Simulation summary

At the HSE06 level, CdAlSbS in R3m, #160 shows a calculated min. direct gap of 1.02 eV, a density of 4.45 g cm⁻³ and an energy relative to competing phases of 14 meV atom⁻¹.
According to HSE06+D3, As2S3 in Pnma, #62 has a calculated min. direct gap of 1.88 eV, a density of 4.02 g cm⁻³ and an energy relative to competing phases of 36 meV atom⁻¹. Experiment gives As2S3 (orpiment, P21/c) a density of 3.43 g/cm³ (298 K). Experiment gives As2S3 (phase not stated) a smallest direct gap of 2.9 eV (single crystal, optical absorption and reflectivity).
At the r2SCAN level, In3CrO6 in R-3, #148 shows a ΔE_f of -1.98 eV atom⁻¹.
According to r2SCAN, the (21-30) face of Ta2Fe3Ga in P63/mmc, #194 has a surface formation energy of 2.69 J/m².